Relaxed structures from a DFT study of Ga on Hf's site near the interface of amorphous HfO2 on amorphous In3GaZn2O8

They can include metastable forms and reference structures, such as a clean host or a free molecule. Learned potentials proposed many of the starting structures, and made any amorphous part.

A periodic cell (Ga11Hf39In30O160Zn20, charge +1), relaxed in r2SCAN:
260
Lattice="11 0 0 0 11 0 0 0 26.6804" pbc="T T T"
In 1.716 9.241 0.244
O 4.323 5.728 0.302
O 5.049 0.01 0.504
Ga 0.829 4.073 0.735
O 3.467 8.253 0.704
In 9.609 1.825 0.943
O 10.495 5.379 0.89
Zn 5.053 1.877 1.076
O 0.406 7.764 1.109
O 6.985 5.296 1.426
Zn 6.895 7.385 1.421
O 7.4 9.64 1.469
O 8.846 7.329 1.577
In 9.601 9.376 1.778
O 0.576 2.603 1.908
In 4.853 9.502 1.943
O 0.686 10.196 1.886
In 1.868 0.939 1.975
O 1.934 5.046 1.966
In 3.649 6.502 2.087
Zn 7.196 0.412 2.252
In 8.873 5.242 2.32
O 3.561 2.139 2.413
Ga 0.724 6.444 2.4
O 9.213 0.392 2.464
O 6.412 2.273 2.504
Zn 5.918 4.119 2.476
O 9.127 3.179 2.756
O 5.369 7.604 2.753
O 3.116 10.398 2.922
Zn 3.014 3.79 3.246
O 2.107 7.323 3.296
O 4.58 5.023 3.474
O 5.768 10.704 3.535
O 10.492 5.901 3.648
In 1.528 9.237 3.687
Zn 4.221 0.845 3.836
O 10.254 9.079 3.886
Zn 7.724 2.425 3.971
In 10.988 3.359 3.967
O 0.693 1.246 4.241
O 7.872 5.606 4.229
In 9.922 0.13 4.483
In 9.21 7.362 4.629
In 5.75 6.584 4.662
O 1.86 3.91 4.757
O 7.986 0.688 4.947
O 7.264 8.095 4.87
In 6.619 9.947 5.315
O 3.489 1.298 5.511
O 9.777 3.628 5.619
O 7.035 3.089 5.697
O 3.821 6.926 5.699
Ga 8.074 4.636 5.845
O 1.845 9.335 5.753
In 2.632 5.232 6.148
In 1.532 1.079 6.214
O 6.312 5.517 6.367
O 4.744 9.687 6.383
O 10.613 0.051 6.491
O 9.888 7.861 6.53
Ga 3.325 8.476 6.556
Ga 4.259 0.395 6.941
Zn 5.491 3.595 6.914
Zn 0.249 9.169 6.875
In 7.635 1.425 6.972
O 7.466 10.344 7.2
O 5.562 1.58 7.411
O 1.004 5.468 7.378
O 3.818 4.288 7.534
O 8.807 5.235 7.472
In 10.581 3.925 7.63
O 2.727 0.279 7.938
O 0.856 2.212 7.922
Ga 9.171 6.963 7.922
O 9.103 2.316 8.098
Zn 6.338 6.061 8.175
O 2.782 8.092 8.302
In 10.336 0.593 8.568
O 0.447 9.743 8.74
O 6.314 4.108 8.846
Zn 1.504 6.638 8.824
O 7.585 7.506 8.764
In 7.006 9.624 9.058
Zn 2.156 1.919 9.333
O 10.497 6.968 9.255
Zn 5.43 1.344 9.417
In 4.263 4.509 9.595
In 2.547 9.799 9.572
O 5.021 10.413 9.572
O 7.301 1.279 9.668
O 9.038 10.031 9.733
In 8.029 3.407 9.755
O 10.084 4.239 9.803
O 5.249 6.444 9.83
O 3.981 2.469 9.864
Ga 10.433 8.751 10.063
O 2.557 5.783 10.296
O 10.456 1.109 10.595
O 2.268 0.487 10.774
Ga 9.863 5.89 10.821
O 1.084 8.488 10.925
In 7.019 7.029 10.991
O 6.652 9.05 11.129
In 8.473 0.593 11.214
O 1.699 3.017 11.223
O 8.072 5.28 11.224
In 3.786 7.226 11.176
O 9.252 7.699 11.284
O 3.571 9.192 11.537
Ga 5.186 10.144 11.53
In 10.645 3.012 11.567
O 8.529 2.7 11.767
Zn 0.754 0.339 11.935
In 3.59 1.946 11.898
O 4.063 4.148 12.056
O 5.468 0.916 12.184
In 2.018 4.835 12.195
O 10.856 5.186 12.26
O 5.413 6.789 12.54
Zn 8.17 4.178 12.983
In 1.214 8.396 12.975
O 10.767 10.007 12.988
O 8.014 10.655 12.958
In 9.086 8.748 13.071
Ga 5.036 5.121 13.247
O 2.593 6.683 13.214
O 10.895 1.709 13.279
O 2.719 1 13.574
O 5.261 9.883 13.645
O 6.46 4.137 13.752
O 10.627 7.378 13.915
O 7.702 7.632 14.018
Zn 5.871 8.069 13.988
O 1.308 3.972 14.096
Hf 6.462 0.455 14.178
Zn 9.929 0.353 14.382
Zn 3.479 10.346 14.355
Hf 10.968 5.521 14.546
O 9.275 4.428 14.588
Hf 1.379 2.012 14.689
O 2.235 8.824 14.766
O 4.364 5.335 14.985
O 5.339 1.967 15.061
O 8.259 0.574 15.27
Hf 3.166 7.004 15.358
O 0.604 0.195 15.499
Zn 8.359 6.881 15.601
Hf 5.896 3.917 15.738
O 4.891 8.04 15.665
O 1.502 5.985 15.922
O 2.804 2.442 16.108
O 6.022 10.806 16.144
O 3.237 10.747 16.295
O 7.591 2.876 16.356
O 7.033 5.501 16.36
O 9.993 6.09 16.382
Ga 8.867 4.275 16.458
O 0.227 2.451 16.56
Hf 1.442 9.847 16.696
Hf 4.45 1.273 16.828
O 7.637 8.03 17.017
O 10.807 3.771 17.084
Hf 7.851 0.978 17.234
Hf 5.813 9.01 17.199
O 2.562 7.895 17.327
O 10.86 8.462 17.341
O 4.883 3.424 17.365
O 9.499 10.714 17.61
Hf 0.7 6.652 17.704
Hf 1.882 3.164 17.751
O 8.561 4.649 18.23
O 5.988 1.29 18.316
Hf 9.024 8.871 18.31
O 9.116 1.988 18.434
Hf 7.027 6.074 18.375
O 5.324 7.418 18.401
O 4.52 9.938 18.522
O 7.246 10.037 18.544
O 1.322 10.764 18.476
O 3.317 1.943 18.616
O 1.988 5.009 18.594
O 0.791 2.211 19.155
Hf 10.438 0.57 19.268
Hf 5.253 3.041 19.436
Hf 9.942 3.629 19.41
O 5.977 4.888 19.442
O 10.666 5.806 19.377
Hf 3.614 8.169 19.36
O 8.351 7.208 19.459
O 1.452 7.68 19.652
O 10.008 9.506 19.976
Hf 5.926 10.747 20.031
Hf 2.499 0.702 20.079
O 6.795 2.437 20.536
O 3.585 6.52 20.54
Hf 1.493 5.703 20.576
O 4.492 1.054 20.689
O 8.669 4.489 20.702
O 2.696 9.699 20.691
O 9.786 1.935 20.778
O 5.074 9.056 20.895
O 0.64 0.187 21.004
O 4.246 3.69 21.111
O 0.39 4.019 21.06
Hf 9.286 6.327 21.108
Hf 0.692 9.072 21.176
O 7.326 10.659 21.409
O 2.282 1.951 21.701
O 0.095 6.968 21.79
Hf 7.488 3.473 22.021
Hf 0.303 2.161 22.096
O 8.045 7.592 22.075
Hf 4.384 5.494 22.153
O 6.396 5.186 22.392
O 2.246 5.631 22.475
Hf 4.138 2.167 22.637
Hf 3.898 9.146 22.576
Hf 8.204 9.51 22.667
O 1.954 8.55 22.786
O 10.227 9.39 22.775
O 4.173 0.05 23.094
O 8.854 5.333 23.051
O 4.761 7.357 23.226
O 6.174 2.358 23.267
O 8.884 2.602 23.313
O 4.027 4.074 23.589
O 0.601 0.67 23.722
O 0.428 3.255 23.826
Hf 7.267 6.56 23.788
Hf 1.357 6.845 23.791
O 7.265 8.617 24.254
O 8.608 10.897 24.254
O 3.214 1.858 24.552
Hf 9.706 4.206 24.56
Hf 7.512 1.695 24.691
Hf 10.507 10.242 24.682
O 3.749 9.2 24.833
O 6.126 0.164 24.909
O 10.935 5.907 24.877
O 5.762 5.801 24.991
O 2.797 6.293 25.018
Hf 4.12 0.125 25.246
O 0.583 8.495 25.221
Hf 1.165 1.888 25.268
O 8.035 3.494 25.521
O 8.425 6.219 25.468
Hf 3.85 4.296 25.567
Hf 4.481 7.373 25.568
Hf 7.275 9.871 26.066
O 10.83 0.555 26.196
O 10.593 3.109 26.199
O 9.283 9.128 26.208
O 5.285 3.131 26.328
O 2.164 3.503 26.277
Zn 6.735 4.675 26.306
Hf 10.038 7.101 26.337
O 2.374 0.304 26.491
O 7.913 0.94 26.645
O 6.03 8.278 26.551

A periodic cell (Ga11Hf39In30O160Zn20, charge +1), relaxed in HSE06:
260
Lattice="11 0 0 0 11 0 0 0 26.6804" pbc="T T T"
O 4.345 5.762 0.309
In 1.729 9.219 0.254
O 5.06 0.015 0.523
Ga 0.837 4.059 0.741
O 3.493 8.273 0.704
In 9.647 1.804 0.941
O 10.506 5.37 0.896
Zn 5.065 1.871 1.107
O 0.429 7.75 1.1
O 7.035 5.295 1.413
Zn 6.906 7.378 1.415
O 7.428 9.661 1.464
O 8.863 7.34 1.551
In 9.608 9.384 1.777
In 1.902 0.919 1.913
O 0.606 2.57 1.902
O 0.693 10.189 1.88
O 1.942 5.055 1.951
In 4.852 9.511 1.953
In 3.657 6.519 2.083
Zn 7.204 0.401 2.302
In 8.9 5.25 2.334
O 3.56 2.122 2.438
Zn 5.932 4.131 2.434
Ga 0.734 6.442 2.399
O 9.227 0.398 2.468
O 6.447 2.281 2.503
O 5.375 7.616 2.749
O 9.172 3.192 2.763
O 3.101 10.389 2.914
Zn 3.02 3.803 3.227
O 2.117 7.343 3.269
O 4.594 5.035 3.44
O 10.48 5.966 3.642
O 5.742 10.697 3.555
In 1.514 9.237 3.679
Zn 4.17 0.821 3.873
O 10.237 9.09 3.882
Zn 7.751 2.441 3.969
In 10.997 3.315 3.99
O 7.877 5.619 4.229
O 0.648 1.253 4.305
In 9.903 0.121 4.497
In 9.19 7.38 4.63
O 1.848 3.96 4.72
In 5.73 6.585 4.658
O 7.968 0.676 4.933
O 7.24 8.096 4.876
In 6.584 9.934 5.328
O 3.433 1.249 5.552
O 9.771 3.647 5.616
O 7.032 3.094 5.689
O 3.787 6.919 5.703
O 1.807 9.327 5.739
Ga 8.061 4.644 5.836
In 2.595 5.23 6.154
In 1.489 1.022 6.259
O 6.293 5.52 6.348
O 4.709 9.677 6.394
O 10.566 0.027 6.51
O 9.861 7.837 6.532
Ga 3.285 8.472 6.554
In 7.596 1.423 6.941
Zn 5.475 3.601 6.911
Zn 0.213 9.157 6.88
Ga 4.226 0.374 6.986
O 7.419 10.356 7.199
O 5.533 1.582 7.396
O 0.974 5.426 7.387
O 3.803 4.313 7.522
O 8.776 5.228 7.469
In 10.539 3.901 7.63
O 0.803 2.182 7.933
Ga 9.139 6.949 7.924
O 2.691 0.249 7.975
O 9.058 2.288 8.076
Zn 6.306 6.053 8.165
O 2.691 8.108 8.282
In 10.272 0.586 8.585
O 7.548 7.509 8.749
O 6.277 4.109 8.842
Zn 1.459 6.623 8.812
O 0.366 9.738 8.751
In 6.979 9.624 9.056
O 10.447 6.965 9.274
Zn 5.405 1.386 9.412
Zn 2.092 1.917 9.367
O 5.057 10.454 9.549
In 4.223 4.513 9.579
In 2.441 9.784 9.593
O 7.27 1.33 9.702
In 7.991 3.402 9.737
O 10.013 4.225 9.791
O 5.203 6.435 9.828
O 8.972 10.043 9.757
O 3.932 2.483 9.869
Ga 10.355 8.75 10.075
O 2.53 5.799 10.28
O 10.389 1.099 10.619
O 2.209 0.475 10.809
Ga 9.793 5.875 10.822
In 6.958 7.03 10.965
O 0.989 8.568 10.968
O 6.594 9.035 11.129
In 8.407 0.617 11.242
O 1.627 3.019 11.18
O 7.997 5.288 11.198
In 3.769 7.205 11.211
O 9.186 7.693 11.289
O 3.556 9.18 11.435
Ga 5.143 10.163 11.49
In 10.587 3.007 11.574
O 8.482 2.721 11.764
In 3.512 1.96 11.897
Zn 0.672 0.317 11.959
O 3.995 4.151 12.051
In 1.962 4.845 12.14
O 5.372 0.922 12.202
O 10.808 5.159 12.225
O 5.4 6.748 12.555
Zn 7.989 4.183 12.939
In 1.126 8.337 12.996
O 7.933 10.667 12.966
O 2.594 6.711 13.144
In 9.035 8.735 13.075
O 10.703 9.99 13.065
O 10.798 1.719 13.313
Ga 4.938 5.104 13.279
O 2.624 1.068 13.6
O 5.178 9.897 13.637
O 6.311 4.053 13.808
O 10.571 7.307 13.888
O 1.317 3.966 13.991
Zn 5.822 8.088 13.961
O 7.658 7.73 14.1
Hf 6.39 0.447 14.197
Zn 3.394 10.379 14.334
Zn 9.887 0.326 14.419
O 9.052 4.594 14.502
Hf 10.906 5.431 14.54
Hf 1.287 2.048 14.705
O 2.165 8.84 14.748
O 4.287 5.332 15.013
O 5.217 1.927 15.142
O 8.21 0.581 15.292
Hf 3.129 7.048 15.365
O 0.525 0.281 15.605
Zn 8.335 6.79 15.572
O 4.888 8.023 15.669
Hf 5.767 3.904 15.793
O 1.496 5.976 15.835
O 5.987 10.758 16.143
O 2.541 2.343 16.249
O 10.725 3.513 16.175
O 10.008 6.083 16.343
O 3.194 10.697 16.284
O 7.46 2.85 16.392
Ga 8.83 4.142 16.359
O 6.943 5.462 16.373
Hf 1.388 9.825 16.711
Hf 4.423 1.142 16.882
O 7.676 7.955 17.061
Hf 5.861 8.943 17.194
Hf 7.891 0.959 17.255
O 2.541 7.868 17.295
O 4.583 3.442 17.394
O 0.331 4.01 17.382
O 10.873 8.399 17.363
Hf 0.674 6.525 17.631
O 9.544 10.685 17.629
Hf 2.289 3.291 17.942
O 8.68 4.632 18.121
O 6.039 1.287 18.297
O 9.307 2.018 18.272
Hf 7.111 6.041 18.346
Hf 9.073 8.845 18.337
O 5.361 7.394 18.42
O 4.563 9.921 18.5
O 7.284 10.032 18.512
O 1.379 10.682 18.512
O 3.48 1.795 18.698
O 2.15 5.168 18.681
O 1 2.166 19.098
Hf 10.549 0.578 19.227
Hf 10.071 3.655 19.342
O 6.045 4.798 19.319
O 10.721 5.829 19.412
Hf 3.649 8.155 19.374
Hf 5.343 2.974 19.478
O 8.405 7.185 19.478
O 1.519 7.722 19.72
O 10.061 9.515 19.982
Hf 5.965 10.693 20.032
Hf 2.556 0.669 20.131
O 6.904 2.424 20.532
O 8.734 4.476 20.633
Hf 1.548 5.774 20.606
O 3.652 6.55 20.606
O 9.895 1.96 20.678
O 2.758 9.698 20.736
O 4.589 1.024 20.752
O 5.111 9.034 20.889
O 0.686 0.195 21.011
O 0.486 4.013 21.013
O 4.338 3.674 21.123
Hf 9.341 6.301 21.103
Hf 0.737 9.076 21.185
O 7.379 10.61 21.385
O 2.348 1.943 21.726
O 0.134 6.968 21.828
Hf 7.57 3.497 22.011
Hf 0.359 2.174 22.068
O 8.107 7.568 22.089
Hf 4.42 5.485 22.197
O 6.438 5.193 22.369
O 2.291 5.63 22.501
Hf 3.94 9.13 22.59
Hf 4.206 2.145 22.662
Hf 8.258 9.485 22.66
O 1.999 8.545 22.803
O 10.273 9.381 22.786
O 8.876 5.282 23.017
O 4.215 0.031 23.119
O 6.246 2.359 23.245
O 4.824 7.351 23.241
O 8.954 2.586 23.276
O 4.075 4.05 23.615
O 0.63 0.676 23.713
O 0.466 3.257 23.814
Hf 7.296 6.553 23.78
Hf 1.387 6.85 23.802
O 7.312 8.609 24.249
O 8.65 10.877 24.236
O 3.257 1.835 24.573
Hf 9.745 4.207 24.555
Hf 7.578 1.673 24.655
Hf 10.552 10.243 24.678
O 3.791 9.186 24.829
O 6.165 0.175 24.927
O 10.968 5.904 24.883
O 5.795 5.797 24.995
O 2.841 6.293 25.018
Hf 1.196 1.895 25.249
O 0.618 8.496 25.227
Hf 4.154 0.105 25.261
O 8.474 6.195 25.431
O 8.053 3.486 25.461
Hf 3.862 4.32 25.587
Hf 4.524 7.377 25.577
Hf 7.322 9.876 26.063
O 10.874 0.563 26.183
O 10.61 3.104 26.194
O 9.324 9.132 26.208
O 2.176 3.506 26.276
Zn 6.771 4.651 26.296
Hf 10.056 7.097 26.346
O 5.274 3.187 26.414
O 2.397 0.272 26.492
O 6.07 8.289 26.543
O 7.98 0.942 26.608

A periodic cell (Ga11Hf39In30O160Zn20, charge +1), relaxed in HSE06:
260
Lattice="11 0 0 0 11 0 0 0 26.6804" pbc="T T T"
O 4.344 5.762 0.305
In 1.728 9.22 0.251
O 5.058 0.015 0.519
Ga 0.836 4.059 0.738
O 3.493 8.273 0.7
In 9.646 1.804 0.937
O 10.505 5.37 0.893
Zn 5.064 1.871 1.104
O 0.429 7.75 1.097
O 7.035 5.295 1.409
Zn 6.905 7.379 1.413
O 8.862 7.341 1.547
O 7.428 9.662 1.46
In 9.607 9.384 1.774
In 1.901 0.919 1.91
O 0.605 2.57 1.898
O 1.942 5.055 1.948
O 0.692 10.189 1.877
In 4.851 9.512 1.95
In 3.657 6.519 2.079
Zn 7.204 0.401 2.299
In 8.899 5.251 2.331
O 3.559 2.123 2.435
Zn 5.932 4.131 2.43
Ga 0.733 6.442 2.396
O 9.227 0.399 2.464
O 6.446 2.282 2.5
O 5.374 7.617 2.746
O 9.172 3.192 2.759
O 3.1 10.39 2.911
Zn 3.019 3.804 3.225
O 2.116 7.343 3.265
O 4.594 5.035 3.436
O 10.48 5.966 3.638
O 5.742 10.697 3.552
In 1.514 9.237 3.676
Zn 4.17 0.822 3.87
O 10.236 9.09 3.879
Zn 7.75 2.441 3.965
In 10.996 3.315 3.987
O 7.876 5.62 4.225
O 0.648 1.253 4.301
In 9.903 0.121 4.493
In 9.19 7.38 4.627
O 1.847 3.961 4.717
In 5.729 6.585 4.655
O 7.968 0.676 4.93
O 7.239 8.096 4.873
In 6.583 9.934 5.325
O 3.432 1.25 5.548
O 9.77 3.647 5.612
O 7.031 3.094 5.685
O 3.786 6.919 5.699
O 1.806 9.327 5.736
Ga 8.06 4.644 5.832
In 2.594 5.231 6.15
In 1.488 1.023 6.255
O 6.293 5.52 6.344
O 4.708 9.677 6.391
O 10.566 0.028 6.507
O 9.86 7.838 6.529
Ga 3.284 8.472 6.551
In 7.595 1.423 6.936
Zn 5.474 3.602 6.907
Zn 0.213 9.158 6.877
Ga 4.226 0.375 6.982
O 7.418 10.356 7.196
O 5.532 1.582 7.392
O 0.973 5.427 7.384
O 3.802 4.313 7.518
O 8.775 5.228 7.466
In 10.538 3.901 7.627
O 0.802 2.183 7.929
Ga 9.138 6.95 7.92
O 2.691 0.249 7.972
O 9.057 2.288 8.073
Zn 6.306 6.053 8.162
O 2.691 8.108 8.279
In 10.271 0.586 8.581
O 7.548 7.51 8.746
O 0.366 9.738 8.748
O 6.276 4.109 8.839
Zn 1.459 6.623 8.809
In 6.978 9.624 9.053
O 10.447 6.965 9.27
Zn 5.404 1.386 9.409
Zn 2.091 1.918 9.364
O 5.055 10.454 9.547
In 4.222 4.513 9.575
In 2.441 9.785 9.59
O 7.269 1.329 9.7
In 7.99 3.402 9.734
O 10.012 4.225 9.787
O 5.203 6.435 9.825
O 8.972 10.043 9.755
O 3.931 2.484 9.867
Ga 10.355 8.75 10.072
O 2.53 5.799 10.276
O 10.388 1.099 10.616
O 2.208 0.476 10.806
Ga 9.792 5.875 10.818
In 6.957 7.031 10.962
O 0.989 8.568 10.965
O 6.593 9.035 11.126
In 8.407 0.617 11.239
O 1.626 3.019 11.177
O 7.997 5.289 11.195
In 3.768 7.205 11.207
O 9.185 7.693 11.286
O 3.555 9.18 11.433
Ga 5.142 10.163 11.487
In 10.586 3.008 11.57
O 8.481 2.721 11.761
In 3.511 1.961 11.894
Zn 0.672 0.318 11.956
O 3.994 4.151 12.049
In 1.962 4.846 12.137
O 5.372 0.922 12.199
O 10.807 5.16 12.222
O 5.399 6.748 12.552
Zn 7.989 4.184 12.935
In 1.126 8.337 12.992
O 7.933 10.667 12.964
O 2.593 6.711 13.141
In 9.035 8.735 13.072
O 10.703 9.99 13.062
O 10.798 1.719 13.31
Ga 4.937 5.105 13.276
O 2.623 1.068 13.597
O 5.178 9.897 13.634
O 6.311 4.054 13.805
O 10.571 7.307 13.885
O 1.316 3.966 13.988
Zn 5.822 8.088 13.958
O 7.658 7.73 14.096
Hf 6.389 0.447 14.194
Zn 3.394 10.379 14.331
Zn 9.886 0.327 14.416
O 9.052 4.595 14.499
Hf 10.906 5.431 14.536
Hf 1.286 2.049 14.702
O 2.165 8.84 14.745
O 4.287 5.332 15.01
O 5.217 1.927 15.139
O 8.21 0.582 15.289
Hf 3.129 7.048 15.362
O 0.525 0.281 15.601
Zn 8.335 6.79 15.568
O 4.888 8.023 15.666
Hf 5.766 3.905 15.79
O 1.496 5.976 15.832
O 5.987 10.758 16.14
O 2.54 2.343 16.245
O 10.725 3.513 16.172
O 10.008 6.083 16.34
O 3.193 10.697 16.281
O 7.459 2.85 16.389
Ga 8.83 4.142 16.355
O 6.942 5.463 16.37
Hf 1.388 9.825 16.708
Hf 4.423 1.142 16.878
O 7.676 7.955 17.058
Hf 5.861 8.943 17.191
Hf 7.89 0.959 17.251
O 2.541 7.869 17.292
O 4.582 3.443 17.39
O 0.33 4.011 17.379
O 10.873 8.399 17.36
Hf 0.673 6.525 17.628
O 9.544 10.685 17.625
Hf 2.289 3.292 17.938
O 8.681 4.632 18.118
O 6.039 1.287 18.293
O 9.306 2.018 18.269
Hf 7.111 6.042 18.343
Hf 9.073 8.845 18.333
O 5.361 7.395 18.417
O 4.563 9.922 18.497
O 7.284 10.032 18.508
O 1.379 10.682 18.509
O 3.479 1.796 18.695
O 2.15 5.168 18.678
O 0.999 2.166 19.094
Hf 10.549 0.578 19.223
Hf 10.071 3.655 19.338
O 6.045 4.798 19.315
O 10.721 5.829 19.409
Hf 3.648 8.156 19.37
Hf 5.343 2.974 19.474
O 8.405 7.185 19.474
O 1.518 7.722 19.717
O 10.061 9.515 19.978
Hf 5.965 10.694 20.029
Hf 2.556 0.67 20.128
O 6.904 2.423 20.529
O 8.733 4.476 20.63
Hf 1.548 5.774 20.603
O 3.652 6.551 20.603
O 4.589 1.024 20.748
O 9.895 1.96 20.675
O 2.758 9.698 20.732
O 5.111 9.035 20.886
O 0.686 0.195 21.007
O 0.486 4.013 21.01
O 4.337 3.674 21.119
Hf 9.341 6.301 21.1
Hf 0.737 9.076 21.181
O 7.379 10.611 21.381
O 2.348 1.943 21.723
O 0.134 6.968 21.825
Hf 7.57 3.496 22.007
Hf 0.358 2.174 22.065
O 8.107 7.568 22.085
Hf 4.42 5.485 22.194
O 6.438 5.193 22.366
O 2.29 5.63 22.498
Hf 3.94 9.13 22.587
Hf 4.205 2.146 22.659
Hf 8.258 9.485 22.657
O 1.999 8.546 22.8
O 10.273 9.381 22.782
O 8.875 5.282 23.012
O 4.215 0.031 23.116
O 6.245 2.359 23.241
O 4.824 7.351 23.237
O 8.954 2.586 23.273
O 4.074 4.05 23.612
O 0.63 0.677 23.71
O 0.466 3.257 23.81
Hf 7.296 6.553 23.776
Hf 1.387 6.851 23.799
O 7.312 8.609 24.245
O 8.65 10.877 24.233
O 3.256 1.835 24.57
Hf 9.744 4.208 24.551
Hf 7.577 1.673 24.652
Hf 10.551 10.243 24.675
O 3.791 9.186 24.825
O 6.164 0.175 24.924
O 10.967 5.905 24.88
O 5.795 5.797 24.991
O 2.84 6.293 25.015
Hf 1.196 1.896 25.245
O 0.618 8.496 25.223
Hf 4.154 0.105 25.258
O 8.474 6.194 25.427
O 8.052 3.486 25.457
Hf 3.862 4.32 25.584
Hf 4.523 7.377 25.573
Hf 7.322 9.876 26.06
O 10.873 0.563 26.18
O 10.609 3.104 26.191
O 9.324 9.132 26.204
O 2.175 3.507 26.272
Zn 6.771 4.651 26.292
Hf 10.055 7.097 26.342
O 5.274 3.187 26.41
O 2.397 0.272 26.489
O 6.071 8.289 26.539
O 7.98 0.942 26.604
